First-principles data

SCAN+rVV10 gives BiCaBaH (#187) a volume of 28.9 Å³ per atom.
PET-MAD-S 1.6 (machine-learned potential) gives Mo$_{8}$W (#139) (biaxially strained by +3.6% in the (100) plane) a volume of 16.6 Å³ per atom.
PET-OMat-S (machine-learned potential) predicts that ordered Mg$_{0.6}$Zn$_{0.4}$O (#12) has a volume of 9.9 Å³ per atom.
r²SCAN gives ordered Cd$_{0.25}$Hg$_{0.75}$Se (#215) a volume of 29.5 Å³ per atom.
SevenNet-l3i5 (machine-learned potential) gives ordered Mg$_{0.2}$Cd$_{0.8}$O (#87) a volume of 12.9 Å³ per atom.
r²SCAN gives BSiSbN4 (R3) a volume of 14.6 Å³ per atom.
MACE-MPA-0 (machine-learned potential) gives PtNb$_{7}$ (#123) a volume of 17.8 Å³ per atom.
PET-OMat-S (machine-learned potential) predicts that Al$_{5}$Ni (#164) has a volume of 15.1 Å³ per atom.